Q: What does DFT (PBEsol) give for Ti2Ag3 (P4/nmm)?
A: The lowest optical phonon at the zone centre (negative if imaginary) is 66.68 cm⁻¹.

Q: What does DFT (PBEsol) give for MgLa2Zn (P4/mmm)?
A: The lowest optical phonon at the zone centre (negative if imaginary) is 84.51 cm⁻¹.

Task: estimate the MACE-MPA-0 (machine-learned potential) result for IrPdSi₂ (#26).
Answer: lowest optical phonon at the zone centre (negative if imaginary) 67.17 cm⁻¹

Q: What does DFT (PBEsol) give for Nb₅WMn₄ (#123)?
A: The lowest optical phonon at the zone centre (negative if imaginary) is 51.07 cm⁻¹.

Task: estimate the DFT (PBEsol) result for CoCuSn₂ (#164).
Answer: lowest optical phonon at the zone centre (negative if imaginary) 136.4 cm⁻¹

Task: estimate the Stillinger-Weber (force field) result for Cd₅ZnS₂Se₄ (#157).
Answer: lowest optical phonon at the zone centre (negative if imaginary) 80.73 cm⁻¹

Task: estimate the DFT (PBEsol) result for Sc₄Zr (#87).
Answer: lowest optical phonon at the zone centre (negative if imaginary) 121.2 cm⁻¹

Task: estimate the DFT (PBEsol) result for Ba₃IrO₇ (#127).
Answer: lowest optical phonon at the zone centre (negative if imaginary) -62.76 cm⁻¹

Task: estimate the PET-OMat-S (machine-learned potential) result for Cd4HgSe2Te3 (R3m).
Answer: lowest optical phonon at the zone centre (negative if imaginary) 18.75 cm⁻¹

Q: What does DFT (PBEsol) give for ScAlO₃ (#11)?
A: The lowest optical phonon at the zone centre (negative if imaginary) is 121.7 cm⁻¹.

Task: estimate the MACE-MPA-0 (machine-learned potential) result for HfTiV2N4 (R3m).
Answer: lowest optical phonon at the zone centre (negative if imaginary) 92.39 cm⁻¹

Q: What does DFT (PBEsol) give for Ti₄MnRh₃ (#123)?
A: The lowest optical phonon at the zone centre (negative if imaginary) is 64.15 cm⁻¹.